Simulation summary

Crystal; Space group; Theory; Remark; Magnetic moment per atom [μB per atom]
triclinic Sn₂Fe₃Ge₃; P-1; r²SCAN; -; 0.9
orthorhombic Al₄NiEr; Cmcm; r²SCAN; 4f moments left out; 0.0